Calculated properties

- CsSb in P63/mmc: rev-vdW-DF2 (remark: doubtful: it includes the strain energy of another functional's geometry) total energy with respect to the P212121 structure 1049 meV/atom
- GeF₂ in Pnma: PET-OMat-S (machine-learned potential) (remark: doubtful: it includes the strain energy of another functional's geometry) total energy with respect to the P212121 structure 12.90 meV/atom